Compound	Case	Functional	Remark	Result
α-cristobalite SiO₂(101) slab bearing 4.9 single silanols (≡Si-OH) per square nanometer of surface	band of the bend of OH bonded to Si (mixed with the motion of the slab's own bonds; 2 modes per cell) at the reacting site after the step O-MoCl4* + BEt3 → O-MoEtCl3* + BEt2Cl (earlier: MoCl5 binds at O-H and loses Cl as HCl), cell area 1.6 nm²	rev-vdW-DF2	such values missed their lab check in r2SCAN+rVV10; the product may have lower forms; less sure, as it couples to atoms that were held	intensity-weighted mean harmonic frequency 840 cm^-1
gaseous In(OAc)2	name: bis(acetato)indium	G0W0@ωB97X-D3(BJ)//ωB97X-D3(BJ)	not checked against measurements	binding energy of the occupied level numbered 1 from the HOMO, degenerate sets counted once 8.4 eV; binding energy of the occupied level numbered 2 from the HOMO, degenerate sets counted once 10.6 eV; binding energy of the occupied level numbered 3 from the HOMO, degenerate sets counted once 11.0 eV; binding energy of the occupied level numbered 4 from the HOMO, degenerate sets counted once 11.3 eV; binding energy of the occupied level numbered 5 from the HOMO, degenerate sets counted once 11.6 eV; binding energy of the occupied level numbered 6 from the HOMO, degenerate sets counted once 13.0 eV
atomic C on the N-terminated ε-TaN(10-11) surface	carbon in the energetically favored site, area density 1.2 nm⁻²	BEEF-vdW on rescaled rev-vdW-DF2 geometries	the same calculation in rev-vdW-DF2 missed its lab check on pure metals	adsorption energy E_ads of C referenced to CH₄(g) − 2 H₂(g) (negative when exothermic) 1.81 eV
amorphous gallium zinc oxide with an atomic Ga:Zn ratio of 1:2	O atom (neighbours Ga at 1.93 Å (which has 4 O), Ga at 1.97 Å (4 O), Zn at 2.05 Å (4 O), Ga at 2.08 Å (4 O); 2.69 Å from the defect) at an O vacancy (charge +2; the missing O was bonded to 2 Ga and 2 Zn; nearest metals Ga at 2.1 Å, Zn at 2.4 Å, Zn at 2.8 Å, Ga at 3.0 Å and Zn at 3.4 Å)	r²SCAN with a full core hole	such values missed their lab check; a learned potential made the glass; includes a lasting rearrangement of the glass	E_onset(with defect) − E_onset(without defect) for the same atom's O K-edge absorption -0.14 eV; defect-induced shift of the same atom's O K-edge absorption centroid -0.27 eV